Simulation summary

La2Pu2O7 [Fd-3m] by r2SCAN => mean electron mass 10.00 m_e
AlTe [P6$_{3}$/mmc] by r2SCAN+rVV10 => mean electron mass 0.44 m_e